- m-HfO2, substitutional beryllium on the hafnium site, charge -2, atom: Hf with 7 O at 2.02 to 2.28 Å and 1 Be at 2.61 Å, 2.6 Å from the defect: r2SCAN ΔSCF (remark: such values missed their lab check, which had only other elements; the frozen core may make Hf's shifts 10 to 20% too large) core-level Hf 4f binding-energy shift (relative to the perfect crystal) -0.34 eV, initial-state part of the Hf 4f shift (relative to the perfect crystal) -0.33 eV, final-state (screening) part of the Hf 4f shift (relative to the perfect crystal) -0.01 eV